Computed values

According to DFT-LDA, Zn4SSe3 (space group Cm) has a Zn-site bond length averaged over the 4 nearest neighbours of 2.379 Å.